Computed values

1. InIr8 (space group #139): MACE-MPA-0 (machine-learned potential) lowest optical phonon at the zone centre (negative if imaginary) 93.43 cm⁻¹
2. Nb5C2 (space group #15): PET-OMAD-S (machine-learned potential) lowest optical phonon at the zone centre (negative if imaginary) 74.33 cm⁻¹
3. Zr3Ni2Ge4 (space group #12): PET-OMat-S (machine-learned potential) lowest optical phonon at the zone centre (negative if imaginary) 90.82 cm⁻¹
4. W2S3Te (space group #12): rVV10 lowest optical phonon at the zone centre (negative if imaginary) 20.49 cm⁻¹
5. K5H3F2 (space group #12): SevenNet-0+D3(BJ) (machine-learned potential) lowest optical phonon at the zone centre (negative if imaginary) 77.48 cm⁻¹
6. MoNbTi2C4 (space group #166): DFT-PBEsol lowest optical phonon at the zone centre (negative if imaginary) 122.5 cm⁻¹
7. Co5FeMn6 (space group #71): PET-OMat-S (machine-learned potential) lowest optical phonon at the zone centre (negative if imaginary) 148.5 cm⁻¹
8. Mg2BaP2O8 (space group #147): SevenNet-0 (machine-learned potential) lowest optical phonon at the zone centre (negative if imaginary) 73.28 cm⁻¹
9. Bi3Sb3S4Te5 (space group #1): PET-OMAD-S+D3(BJ) (machine-learned potential) lowest optical phonon at the zone centre (negative if imaginary) 40.59 cm⁻¹
10. Al3InP2Sb2 (space group #160): DFT-PBEsol lowest optical phonon at the zone centre (negative if imaginary) 40.38 cm⁻¹
11. CaMgP (space group I4/mmm): DFT (LDA) lowest optical phonon at the zone centre (negative if imaginary) 141.8 cm⁻¹
12. Zr2AuAg (space group I4/mmm): EAM (force field) lowest optical phonon at the zone centre (negative if imaginary) 93.88 cm⁻¹
13. Ti2N2O (space group Cmc21): SevenNet-l3i5 (machine-learned potential) lowest optical phonon at the zone centre (negative if imaginary) 103.7 cm⁻¹
14. LaY2In (space group I-4m2): DFT-PBEsol lowest optical phonon at the zone centre (negative if imaginary) 66.85 cm⁻¹
15. Zn5SeTe4 (space group #119): PET-MAD-S 1.6 (machine-learned potential) lowest optical phonon at the zone centre (negative if imaginary) 44.30 cm⁻¹
16. Al4Cu2Ag (space group #107): PET-MAD-S 1.6 (machine-learned potential) lowest optical phonon at the zone centre (negative if imaginary) 39.54 cm⁻¹
17. Fe5PtPd3Ni (space group P4mm): EAM (force field) lowest optical phonon at the zone centre (negative if imaginary) 49.33 cm⁻¹
18. AlGaCa6 (space group #139): MACE-MPA-0 (machine-learned potential) lowest optical phonon at the zone centre (negative if imaginary) 50.04 cm⁻¹
19. HfAuAg (space group P4/mmm): MACE-MPA-0 (machine-learned potential) lowest optical phonon at the zone centre (negative if imaginary) 66.92 cm⁻¹
20. NiRb4O4 (space group #12): MACE-MPA-0 (machine-learned potential) lowest optical phonon at the zone centre (negative if imaginary) 61.44 cm⁻¹
21. Sn4In2PdSr2 (space group #139): DFT-PBEsol lowest optical phonon at the zone centre (negative if imaginary) 40.62 cm⁻¹
22. Sc3Ru2Ir (space group P-3m1): DFT-PBEsol lowest optical phonon at the zone centre (negative if imaginary) 77.21 cm⁻¹
23. PtSn2S6 (space group #148): PET-OMat-S+D3(BJ) (machine-learned potential) (remark: doubtful: it relaxed to a cell whose proportions differ from the given one's by over 8%) lowest optical phonon at the zone centre (negative if imaginary) 74.49 cm⁻¹
24. Ru4MoHf5 (space group #123): PET-OMat-S (machine-learned potential) lowest optical phonon at the zone centre (negative if imaginary) 44.11 cm⁻¹
25. Hf5NbRh4 (space group P4/mmm): DFT-PBEsol lowest optical phonon at the zone centre (negative if imaginary) 41.02 cm⁻¹
26. Ga2Y4O (space group #139): DFT-PBEsol lowest optical phonon at the zone centre (negative if imaginary) 83.73 cm⁻¹
27. HgPdTl2Cl6 (space group #12): DFT-PBEsol lowest optical phonon at the zone centre (negative if imaginary) 24.86 cm⁻¹, mean electronic relative permittivity 4.679, long-wavelength refractive index (mean over directions) 2.163
28. TaHf2Ca3N6 (space group #12): PET-OMat-S (machine-learned potential) lowest optical phonon at the zone centre (negative if imaginary) 84.38 cm⁻¹
29. InCo8 (space group #139): DFT-PBEsol lowest optical phonon at the zone centre (negative if imaginary) 112.9 cm⁻¹
30. SnZrSe4 (space group #11): PET-OMAD-S+D3(BJ) (machine-learned potential) lowest optical phonon at the zone centre (negative if imaginary) 47.86 cm⁻¹
31. CuAl2Se4 (space group I-42m): PET-OMat-S (machine-learned potential) lowest optical phonon at the zone centre (negative if imaginary) 85.25 cm⁻¹
32. GaNi2Sc3 (space group #123): DFT-PBEsol lowest optical phonon at the zone centre (negative if imaginary) 99.48 cm⁻¹